Simulation summary

Ta10AgAu (space group C2/m, monoclinic) / LDA (remark: doubtful: it includes the strain energy of another functional's geometry) / energy of mixing from Ta5Au and Ta5Ag in the Cmmm structure -1.753 meV/atom